Simulation summary

Crystal & System & Functional & Remark & Result \\
\hline
gaseous Zr(OEt)⁺ & triplet, cation of: ethoxozirconium & ωB97X-D3(BJ) & - & zero-point energy 1.922 eV \\
gaseous Ni(dmamp)⁺ & triplet, cation of: (1-dimethylamino-2-methyl-2-propoxo)nickel & ωB97X-D3(BJ) & - & zero-point energy 5.513 eV \\
gaseous EtPO3H2 & name: ethylphosphonic acid & ωB97X-D3(BJ) & - & zero-point energy 2.744 eV \\
gaseous RuF3(NH2) & name: amidotrifluororuthenium & ωB97X-D3(BJ) & a ground state's spin is unsure & zero-point energy 0.878 eV; lowest harmonic vibrational frequency 66 cm-1; maximum harmonic wavenumber ν̃_max 3676 cm-1 \\